Al2Ga3N4Sb (space group R3m) / DFT-r2SCAN / formation energy from the elements -0.8 eV per atom
Pd2Mg3Ca2 (space group C2/m) / DFT-r2SCAN / formation energy from the elements -0.5 eV per atom
Sn8PtIr3 (space group Pm-3m) / SevenNet-l3i5 (machine-learned potential) / formation energy from the elements -0.3 eV per atom
Ag2POF5 (space group Imm2) / SevenNet-l3i5 (machine-learned potential) / formation energy from the elements -1.8 eV per atom
Sb3AsS2Se4 (space group Cm) / BEEF-vdW / formation energy from the elements -0.2 eV per atom
BiAg3Se4 (space group P-43m) / AM05 / formation energy from the elements 0.0 eV per atom
PdKCsI3Cl (space group Pm) / SevenNet-l3i5 (machine-learned potential) / formation energy from the elements -1.2 eV per atom
SnCaLa2O6 (space group R-3) / DFT-PBEsol / formation energy from the elements -2.9 eV per atom
Nb4SiGeC2 (space group P-6m2) / DFT-PBEsol / formation energy from the elements -0.6 eV per atom
Be2HgCdTe4 (space group P3m1) / AM05 (remark: doubtful: it includes the strain energy of another functional's geometry) / formation energy from the elements -0.2 eV per atom
TaFeSr2O6 (space group Fm-3m) / LAK (remark: not the ground state; doubtful: it includes the strain energy of another functional's geometry) / formation energy from the elements -3.0 eV per atom
Pd6CuAg2Zn3 (space group P-1) / SG4 / formation energy from the elements -0.2 eV per atom